DFT results

| Compound | Space group | Case | Theory | Remark | Result |
|---|---|---|---|---|---|
| gaseous MoCp2(OH)2 | - | name: bis(cyclopentadienyl)dihydroxomolybdenum | ωB97X-D3(BJ) | - | maximum Cp–Mo–O angle 107 °; O-Mo-O bond angle 75 ° |
| the gas-phase reaction BiEt2 → BiEt + Et | - | - | ωB97M-V//PBE0-D3(BJ) | not checked against measurements | BDE at 298 K 155.0 kJ mol⁻¹; ΔrG (298 K, 1 bar) 101 kJ mol⁻¹; ΔrG (500 K, 1 bar) 63 kJ mol⁻¹; ΔrG (700 K, 1 bar) 25 kJ mol⁻¹ |
| gas-phase reaction SiCl3(CH2CH2CH3) + SiH(NH2)3 → SiHCl2(CH2CH2CH3) + SiCl(NH2)3 | - | second reactant: a molecular model of a hydride on nitride; surface modeled: silicon nitride | PW6B95-D3(BJ)//ωB97X-D3(BJ) | not checked against measurements | ΔH‡(298 K) relative to separated reactants on the singlet surface 113.0 kJ mol⁻¹ |
| gaseous arsine (AsH3) | - | As atom (bonded to 3 H), isolated molecule | r²SCAN+rVV10 | - | As-H bond distance 1.52 Å |
| Ga₂S₃ monolayer in the α-In₂Se₃ structural family | - | at +4% biaxial strain, in a form that is polar, but stacked as AbBaC, on the polar form's lattice | r²SCAN | not checked against measurements | energy relative to the polar phase 3.21 meV per 5-atom cell |
| a Si dangling bond (backed by three O) near the interface of SiO2 on Si(110) (model 2) | - | 3.5 Å into the amorphous SiO2 from interface 1, total charge 0, reaction: Si• + H2 → Si-H + H | HISS + transition-state theory with a kT/h prefactor | one path at one site in one model; the same calculation in HSE06 missed its lab check | common logarithm of the forward rate coefficient in s⁻¹, with zero-point correction, at 125 °C 6.2; common logarithm of the forward rate coefficient in s⁻¹, with zero-point correction, at 400 °C 9.1; log10(k_rev/s⁻¹) with zero-point energy correction at 125 °C 9.2; log10(k_rev/s⁻¹) with zero-point energy correction at 400 °C 11.0 |
| substitutional nitrogen impurity (N_O) in amorphous Ga₂O₃ | - | O site, first coordination shell in the undefected structure: 3 Ga at 1.82, 1.91, 1.95 Å | r²SCAN | a learned potential made the glass; not checked against measurements, and a related check on crystals missed; a single hole may be bound too weakly; one site in one model | defect correlation energy U_eff 0.69 eV |
| AlN(101̄0) with one OH on each surface Al atom and one H on each surface N atom | - | O atom (in ClMoO2; bonded to Mo; one of 2 alike) of the adsorbed product of the step O-H* + MoO2Cl2 → O-MoO2Cl* + HCl, adsorbate coverage of 1.08 per nm² | PBEsol ΔSCF on r²SCAN+rVV10 geometries | its lab check passed, but had no case like this; the surface is metastable, as it has a lower form; the product may have lower forms | oxygen 1s ionisation energy referred to the adsorbate-free surface's vacuum level after calibration against a single measured line 535.72 eV |
| initially bare Si0.5Ge0.5(100), with buckled dimers (p(2×2)), after adsorbing 4.9 Br per nm² | - | removal of one surface atom as SiBr(g), 1.23 nm^2 surface supercell | HSE06//r²SCAN+rVV10 | not checked against measurements; an upper bound; its electronic state is in doubt; one random arrangement of the alloy | E_removal (easiest site found, any ligands from the surface) 4.57 eV |
| monoclinic hafnium oxide | - | Sn at the Hf position (Sn_Hf), charge +1, spin 1/2, about C1 symmetry, nucleus: O with 3 Hf at 2.03 to 2.16 Å, 2.82 Å from the atom with the most spin | DD-PBE0 on HSE06 geometries | - | Fermi contact hyperfine coupling a_iso of ¹⁷O -6.83 MHz; ¹⁷O anisotropic hfi parameter (A∥ − a)/2 -9.28 MHz; CQ(¹⁷O) -1.27 MHz; net spin within the atom's Voronoi cell 0.053 electrons |
| gas-phase dissociation Ru(C4H6)(CO)3 → Ru(CO)3 + 1,3-C4H6 | - | ligand: butadiene | PBE0-D3(BJ)//ωB97X-D3(BJ) | not checked against measurements | BDE at 0 K 2.75 eV |
| (111) CaF₂ | - | reaction Ca* + F* + Hacac(g) → Ca(acac)* + HF(g) at a top Ca atom (originally bonded to 7 F), 1.52 nm^2 surface supercell | rev-vdW-DF2//r²SCAN+rVV10 | not checked against measurements | reaction energy of the ligand's uptake 0.57 eV |
| Mo2N | I41/amd | randomly placed Mo vacancies, 12.0 per 100 lattice sites, or 18% of the Mo sites, atoms at rest, averaged over directions | r²SCAN + Kubo-Greenwood on PBEsol geometries | not checked against measurements; the perfect host distorts too; even the perfect host changes shape in PBEsol, so it may not keep this structure | residual resistivity ρ0 178 μΩ-cm; residual electrical resistivity normalized by defect concentration 15 μΩ cm per % of sites |
| t-phase HfO₂ (P42/nmc) doped with 3.12% Al (cation-site basis) and 1.56% F (anion-site basis) | - | fully relaxed, single Hf₃₁AlO₆₃F SQS | PBEsol | not checked against measurements; the tetragonal cell is distorted, and is tetragonal only on average; the atoms moved further after the cell was relaxed, which leaves some stress | mean electronic dielectric constant 5.03 |
| thermal ALD, film: Mo₃Si, starting surface: Mo₃Si(110), Si-terminated, pulse sequence: Mo(C₆H₆)₂, SiH₃Cl | - | doses: 10 Pa for 2 s then 100 Pa for 10 s, with 5 s purges | a mean-field microkinetic model on r²SCAN+rVV10//rev-vdW-DF2 (worse than guessing on published processes) | this model missed its lab check; the model has no sink for the precursor's carbon, so any that stays limits growth; no growth of Mo3Si, with solid SiC favoured; that may be false, as this functional puts deposition too far uphill | net growth per cycle of molybdenum at a deposition temperature of 300 °C 0.00 atoms/nm²; net growth per cycle of silicon at a deposition temperature of 300 °C 0.00 atoms/nm²; net growth per cycle of molybdenum at a deposition temperature of 400 °C 0.00 atoms/nm²; net growth per cycle of silicon at a deposition temperature of 400 °C 0.00 atoms/nm² |
| gaseous Ca(allyl) | - | name: (allyl)calcium | binary-encounter-Bethe (BEB) theory on Hartree-Fock orbitals with an ωB97M-V threshold | not checked against measurements | electron-impact TICS at 50 eV 12.7 Å²; electron-impact TICS at 70 eV 12.3 Å²; electron-impact TICS at 100 eV 11.3 Å²; electron-impact TICS at 200 eV 8.32 Å²; electron-impact TICS at 500 eV 4.64 Å²; electron-impact TICS at 1000 eV 2.76 Å² |